Computed values

| formula | case | method | remark | P 2p core-level shift with respect to P_Si in the +1 charge state [eV] |
|---|---|---|---|---|
| alpha-quartz silicon dioxide | Hᵢ-P_Si associate, charge 0, atom: P with 1 H at 1.40 Å and 4 O at 1.59 to 1.67 Å, part of the defect | HSE06 ΔSCF on r²SCAN geometries | such values missed their lab check, which had only other elements | -2.66 |